| formula | space group | case | functional | result |
|---|---|---|---|---|
| VMoRh$_{10}$ | Imm2 | - | SevenNet-0 (machine-learned potential) | Voigt–Reuss–Hill shear modulus 55.17 GPa; Hill-averaged Young's modulus 154.2 GPa; polycrystalline Poisson's ratio ν (Hill average) 0.397; polycrystalline P-wave velocity 5.322 km s⁻¹; polycrystalline transverse sound velocity 2.197 km s⁻¹; Debye temperature from elastic constants 305.4 K |
| CoNi$_2$Si$_4$ | R-3m | constrained to the PtNi$_2$Si$_4$ lattice | MACE-MPA-0 (machine-learned potential) | Voigt–Reuss–Hill shear modulus 46.84 GPa; Hill-averaged Young's modulus 124.5 GPa; elastic modulus C$_{11}$ 176.2 GPa; elastic modulus C$_{12}$ 117.9 GPa; elastic modulus C$_{13}$ 68.10 GPa; elastic modulus C$_{33}$ 231.7 GPa |